Computed values

- PrPtPdMg [P63mc]: PET-OMat-S (machine-learned potential) (remark: without LO-TO splitting) highest zone-center phonon 265 cm-1
- Al6AsSb5 [Pmm2]: PBEsol (remark: without LO-TO splitting) highest zone-center phonon 343 cm-1